Computed values

Compound	Case	Theory	Remark	Result
4H-SiC	Sr_Si defect, 4H, Si(k) site, q = -2	DFT-HSE06	from a small supercell, whose images affect the defect strongly	d_Sr–C (3 nearest C) 2.29 Å; Sr–C stretching force constant for the 3 nearest C neighbors 11.4 eV/Å²; Sr–C distance (4th nearest C atom) 2.32 Å; Sr–C stretching force constant for the 4th nearest C atom 10.2 eV/Å²
elementary step *RhCl(PF3)2 + *BH2 → *Rh(PF3)2 + *BH2Cl on the Rh(211) surface	-	r2SCAN+rVV10//rev-vdW-DF2	the same calculation in rev-vdW-DF2 missed its lab check; a bond is so stretched that an adsorbate may be little more than its pieces; the barrier may be far too high, as the path may not begin at the reactant's lowest pose; the path may not begin at the reactant's pose; only an estimate, as no saddle converged; the slab's lower magnetic state isn't used; further bonds break past the saddle	activation energy relative to the separately adsorbed reactants 0.82 eV
a free-standing (112) film of 8 cation layers cut from tetragonal (P42/nmc) HfO2	indexed on a 3.6 × 3.6 × 5.2 Å cell, with 3 H2O taken up on each face per 36 Å² cell	one-shot HSE06 on r2SCAN+rVV10 orbitals and geometries	not checked against measurements; it may have no barrier to the lower form; some molecules are loosely bound and turn easily; sensitive to the arrangement of H; only metastable	Δ(E_vac − E_VBM) relative to the bare film (bulk VBM, mean of the two faces) 0.03 eV
single H trapped at an O vacancy in amorphous Ga–Zn–O with an Ga:Zn cation ratio of 5:1	mean over 4 sites in a 2 Ga + 1 Zn environment	DFT-HSE06	a learned potential made the glass; not checked against measurements	vacancy-filling energy per H relative to H2 gas, with charge 0 empty and +1 filled and the Fermi energy at the conduction-band minimum (negative if favorable) 0.56 eV; vacancy-filling energy per H relative to H2 gas, with charge +2 empty and +1 filled and the Fermi energy at the conduction-band minimum (negative if favorable) -1.04 eV
fluorine segregated at the Mo(110)∥Ti(0001) coincidence interface	1.05 nm² of interface per solute atom, supercell with 15:14 surface cells, rotation angle 0.4°, in-plane strains in Ti of 1.4% and -0.6%	DFT-r2SCAN	not checked against measurements; an idealized interface, with no sites tried inside the Ti; the partner has distorted; a lower, rearranged form isn't counted; the host has moments that may be an artifact	FS segregation energy on the Ti side of the fracture (reference: substitutional solute in bulk Mo, negative = bound) -6.77 eV
the gas-phase reaction As(vinyl)3 → As(vinyl)2 + vinyl	-	a collision-limit estimate on r2SCAN-D4//PBE0-D3(BJ)	not checked against measurements	log10 of the upper-bound first-order rate constant (s⁻¹) in the high-pressure limit at 200 °C -8.4; log10 of the upper-bound first-order rate constant (s⁻¹) in the high-pressure limit at 300 °C -3.6; log10 of the upper-bound first-order rate constant (s⁻¹) in the high-pressure limit at 400 °C -0.3
amorphous InGaZnO4 quenched at 3 K/ps	In atom (bonded to 5 O; to 6 O without the defect; 2.39 Å from the defect) at an O vacancy (charge 0; the missing O was bonded to 3 In; nearest metals In at 1.7 Å, In at 2.1 Å, In at 2.4 Å, Ga at 2.9 Å and Ga at 3.5 Å)	LAK on r2SCAN geometries	such values missed their lab check, which had only other elements; a learned potential made the glass	¹¹⁵In quadrupolar coupling constant C_Q 381 MHz
(Mg, Si)-codoped w-Al0.75Sc0.25N with Mg on 4.17% and Si on 4.17% of cation sites	unstressed, disorder represented by a single Al32Sc12Si2Mg2N48 quasirandom cell	DFT-HSE06	-	static dielectric tensor component ε11 = ε22 at constant strain (3 ∥ c) 8.97; clamped static relative permittivity along the c axis 12.05